First-principles data

Formula, Symmetry, Case, Theory, Remark, Result, experiment
γ-H₄NBr, P4/nmm, +1.5% uniaxial strain along [100], HSE06+D3, -, "theoretical smallest direct gap 5.628 eV; energy relative to the unstrained cell 0.060 meV/atom; uniaxial stress, positive in tension 0.303 GPa", -
Ra4As3PH4, R3m, -, r2SCAN+D3(BJ), doubtful: it includes the strain energy of another functional's geometry, formation energy -0.8 eV per atom, -
MnAu, P4/mmm, -, HSE06 hybrid DFT, -, density of states within about 0.4 eV of the Fermi level 0.313 states/eV per atom; highest zone-centre vibration of the computed cell 177.6 cm⁻¹; largest spin moment on one atom 4.573 μB, "ordered moment 4.2 μB (body-centred tetragonal, c/a < 1, for Mn)"
RbAlSbH, R3m, -, AK13, -, hole mass (harmonic mean over directions) 0.323 m_e, -